According to r²SCAN, B33 HfNi in Cmcm has a net moment of 0.00 μB/atom.
According to r²SCAN, the (110) surface of Ti2NbAl in Cmcm (remark: on (110), with the saddle 0.54 eV below the gas) has a barrier to splitting gaseous NH3 in r2SCAN of 0.00 eV.
At the r²SCAN level, interstitial Cl in CuGa5O8 in F-43m shows a change of the cell's net moment with one Cl atom added of 1.2 μB.
At the r²SCAN level, the (0001) surface plane of CoSn in P6/mmm, #191 (slab: large) shows an adsorption energy of C by r2SCAN of 2.14 eV, an adsorption energy of O by r2SCAN of -0.30 eV and an adsorption energy of C less that of O by r2SCAN of 2.448 eV.
According to r2SCAN+rVV10, La2Si5 in Cmmm, #65 has a density of 4.55 g/cm³, an energy above competing phases of 217 meV/atom, a cohesive energy of 5.06 eV/atom and a states at Fermi level of 0.36 per eV per atom.
At the r²SCAN level, Ir2MnGa in Fm-3m shows a mean energy of a set of vacancies of 1.12 eV.
At the r2SCAN+rVV10 level, ZnGa3ON3 in P3m1, #156 shows a shear modulus of 92 GPa and a Young's modulus of 238 GPa.
At the HSE level, TlAl16Sb15O48 in R3, #146 shows a calculated band gap of 2.52 eV.
At the HSE level, Ba3Sb2O6 in P-1, #2 shows a calculated band gap of 3.87 eV.
According to r²SCAN, the (011) surface plane of Zr3Mn2Ga6 in Pmmn, #59 has an adsorption energy of whole NH3 in r2SCAN of -1.02 eV.
At the r2SCAN+rVV10 level, In3Te4 in R-3m shows a volume of 31.1 Å³/atom.
According to r²SCAN, Sr2La2CoFeO8 in Amm2 has a volume of 13.0 Å³/atom.
According to r²SCAN, MnFeSi2 in P21 has a mean energy of a set of vacancies of 1.13 eV.
According to HSE, ZnMnS2 in P3m1, #156 has a calculated least direct gap of 3.36 eV.
At the r2SCAN+rVV10 level, Nb5S8 in C2/m, #12 shows a largest atomic moment of 0.74 μB, a magnetisation of 0.00 T, a size of the spin polarisation at Fermi level of 0.00 % and a lead of parallel spins over the best other order of -77 meV per magnetic atom.
At the r²SCAN level, Co4Pd3 in R-3m, #166 shows a density of 10.33 g/cm³, an energy above competing phases of 95 meV/atom, a cohesive energy of 4.38 eV/atom and a states at Fermi level of 0.87 per eV per atom.